First-principles data

HgNaPO<sub>4</sub> in Cmcm, substitutional arsenic on the phosphorus site (As<sub>P</sub>), site fraction 1/4 by HSE06 → calculated largest energy gap near the Fermi level 3.182 eV, calculated energy of the lowest unoccupied state relative to the highest occupied state 3.182 eV